DFT results

- L12 LaPd₃(111) in Pm-3m, 9.8 Å thick film: DFT (r2SCAN) density of states within about 0.2 eV of the Fermi energy 0.307 states/eV per atom
- Tl₂WCl₆(111) in Fm-3m, 11.6 Å thick film: DFT (PBE) density of states within about 0.2 eV of the Fermi energy 1.264 states/eV per atom
- Mg2Ag, (001) film, about 10 Å thick, with Cd for the outermost Mg: DFT (PBEsol) (remark: doubtful) density of states within about 0.2 eV of the Fermi energy 0.365 states/eV per atom
- Ni₂CuSn in Ama2: DFT (PBE) density of states within about 0.2 eV of the Fermi energy 0.643 states/eV per atom
- A-type Ce₂O₃: DFT (r2SCAN) density of states within about 0.2 eV of the Fermi energy 1.866 states/eV per atom, spin polarisation in the vicinity of the Fermi level 97.24 %, largest local spin magnetic moment μ_spin 0.823 μ_B
- 1T-TiTe2 in P-3m1, sheet, 1 layer: PBEsol+D3(BJ)-ATM density of states within about 0.2 eV of the Fermi energy 0.507 states/eV per atom
- Pt, (111)-oriented film, t ≈ 14 Å, outermost Pt atoms replaced with Cu: PW91 density of states within about 0.2 eV of the Fermi energy 1.148 states/eV per atom
- MnP-type NiSi in Pnma: RPBE density of states within about 0.2 eV of the Fermi energy 0.261 states/eV per atom
- PdAuSn₈(100) in C222, 9.9 Å thick film: DFT (PBE) density of states within about 0.2 eV of the Fermi energy 0.473 states/eV per atom
- Ta₂NbTe₆ in C2/m: DFT (r2SCAN) density of states within about 0.2 eV of the Fermi energy 0.364 states/eV per atom
- PdNi(10-10) in R-3m, 4.6 Å thick film: vdW-DF2 density of states within about 0.2 eV of the Fermi energy 1.530 states/eV per atom, spin polarisation in the vicinity of the Fermi level -76.09 %, largest local spin magnetic moment μ_spin 0.911 μ_B
- HfVO₄(100) in P-42₁m, 9.3 Å thick film: DFT (PBEsol) (remark: doubtful) density of states within about 0.2 eV of the Fermi energy 0.202 states/eV per atom